Calculated properties

compound, symmetry, case, method, remark, result
Se, C222_1, -, HSE06 with spin–orbit coupling, -, undoped Seebeck coefficient with scattering by density of states (900 K) -177 μV/K
CdI2-type MgI2, -, -, r²SCAN+rVV10 and r²SCAN, -, mean longitudinal polar phonon 31 meV
TeO3, R-3c, -, DFT (r2SCAN), -, band edge's slope at 300 K (valence edge at a fixed lattice) 0.44 meV/K; band edge's zero point shift (valence edge at a fixed lattice) 270 meV; band edge's shift at 300 K (valence edge at a fixed lattice) 342 meV
Bi(SeO3)Cl, P212121, electrons, r²SCAN with spin–orbit coupling, -, Seebeck coefficient at 300 K (doping 1e+18 per cm³) -634 μV/K; Seebeck coefficient at 300 K (doping 1e+19 per cm³) -437 μV/K; Seebeck coefficient at 300 K (doping 1e+20 per cm³) -252 μV/K; Seebeck coefficient at 300 K (doping 1e+21 per cm³) -104 μV/K
BaCu2O2, I4_1/amd, -, DFT (r2SCAN), -, electronic permittivity 5.54; ionic permittivity 9.15; refractive index 2.35; birefringence 0.034; reflectance below the gap 0.163; electronic polarisability 11.8 Å³ per formula unit
Ag2CuPTe4, I-4, electrons, r²SCAN with spin–orbit coupling, "The undoped crystal's own electrons and holes change the coefficient by 10 μV/K or more up to 10¹⁹ per cm³ at 300 K, up to 10²⁰ at 600 K and up to 10²⁰ at 900 K, and the second set's often at heavier doping and lower temperature too. Those values, of which some even have their sign reversed, hang on the overlap, and on giving electrons and holes the same relaxation time. r2SCAN can close a real gap. HSE06 gives these bands a gap of 0.37 eV", "highest power factor over relaxation time (with a coefficient of at least 100 microvolt per K, 600 K) 12 ×10¹⁰ W/(m K² s); highest power factor over relaxation time (with a coefficient of at least 100 microvolt per K, 900 K) 22 ×10¹⁰ W/(m K² s)"
CaZnAsF, P4/nmm, mobile holes (h⁺), r²SCAN with spin–orbit coupling, -, Seebeck coefficient at 300 K (doping 1e+18 per cm³) 574 μV/K; Seebeck coefficient at 300 K (doping 1e+19 per cm³) 380 μV/K; Seebeck coefficient at 300 K (doping 1e+20 per cm³) 213 μV/K; Seebeck coefficient at 300 K (doping 1e+21 per cm³) 67 μV/K
CuRu3O12, R3c, -, DFT (r2SCAN), -, mean phonon frequency 367 cm-1; Debye temperature of the mean phonon frequency 704 K; widest phonon gap 396 cm-1; zero point energy 68.2 meV/atom; isochoric specific heat at 298 K 0.534 J/(g K)